DFT results

With LAK on r2SCAN geometries, we obtain for an O atom (neighbours Ga at 1.87 Å (which has 4 O), Ga at 1.88 Å (3 O), Ga at 1.91 Å (4 O); 3.26 Å from the defect) at an O vacancy holding one H (charge 0; as H on metal; the missing O was bonded to 1 Ga and 2 Zn; nearest metals Zn at 1.6 Å, Ga at 1.9 Å, Zn at 1.9 Å, Ga at 3.3 Å and Ga at 3.4 Å) in non-crystalline Ga-Zn oxide of metal composition Ga:Zn = 1:1 (remark: not checked against measurements; a learned potential made the glass; this form is never the stable one in HSE06) a ¹⁷O isotropic hfcc of -121 MHz, a ¹⁷O hyperfine coupling A_xx (smallest-magnitude principal value) of -109 MHz, an intermediate-magnitude principal value of the ¹⁷O hyperfine tensor of -110 MHz and a largest-magnitude principal value of the ¹⁷O hyperfine tensor of -145 MHz. Calculations on an O atom (neighbours Zn at 1.96 Å (which has 3 O), Zn at 1.99 Å (4 O), Zn at 2.00 Å (4 O), Zn at 2.01 Å (4 O); 2.19 Å from the defect) at an O vacancy holding one H (charge 0; as H on metal; the missing O was bonded to 4 Zn; nearest metals Zn at 1.8 Å, Zn at 1.9 Å, Zn at 2.1 Å, Zn at 2.4 Å and Zn at 3.6 Å) in non-crystalline Ga-Zn oxide of metal composition Ga:Zn = 1:5 with r2SCAN (remark: not checked against measurements; a learned potential made the glass; this form is never the stable one in HSE06) yield a ¹⁷O isotropic hfcc of -74.0 MHz, a ¹⁷O hyperfine coupling A_xx (smallest-magnitude principal value) of -63.0 MHz, an intermediate-magnitude principal value of the ¹⁷O hyperfine tensor of -63.0 MHz and a largest-magnitude principal value of the ¹⁷O hyperfine tensor of -97.0 MHz. With LAK on r2SCAN geometries, we obtain for an O atom (neighbours Zn at 1.98 Å (which has 4 O), Ga at 2.04 Å (5 O), In at 2.12 Å (5 O), In at 2.25 Å (6 O); 5.03 Å from the defect) at an O vacancy holding one H (charge 0; as H on metal; the missing O was bonded to 1 In and 2 Ga; nearest metals Ga at 1.7 Å, In at 2.2 Å, Ga at 2.4 Å, Ga at 3.4 Å and Ga at 3.8 Å) in amorphous In-Ga-Zn oxide (In:Ga:Zn = 2:3:1) (remark: not checked against measurements; a learned potential made the glass; this form is never the stable one in HSE06) a ¹⁷O isotropic hfcc of -75.0 MHz, a ¹⁷O hyperfine coupling A_xx (smallest-magnitude principal value) of -62.0 MHz, an intermediate-magnitude principal value of the ¹⁷O hyperfine tensor of -62.0 MHz and a largest-magnitude principal value of the ¹⁷O hyperfine tensor of -102 MHz. With HSE06 on r2SCAN geometries, we obtain for an O atom (neighbours Zn at 1.91 Å (which has 4 O), Zn at 1.96 Å (4 O), In at 2.07 Å (4 O); 4.51 Å from the defect) at an O vacancy holding one H (charge 0; as H on metal; the missing O was bonded to 2 In and 2 Zn; nearest metals In at 2.0 Å, Zn at 2.1 Å, Zn at 2.3 Å, In at 2.6 Å and Zn at 2.7 Å) in amorphous In-Zn oxide (In:Zn = 1:3) (remark: not checked against measurements; a learned potential made the glass; it may ionize in a larger cell; this form is never the stable one in HSE06) a ¹⁷O isotropic hfcc of -55.2 MHz, a ¹⁷O hyperfine coupling A_xx (smallest-magnitude principal value) of -43.0 MHz, an intermediate-magnitude principal value of the ¹⁷O hyperfine tensor of -43.1 MHz and a largest-magnitude principal value of the ¹⁷O hyperfine tensor of -79.4 MHz.